Calculated properties

1. La3Si4Th3 (Amm2): r²SCAN volume 26.7 Å³ per atom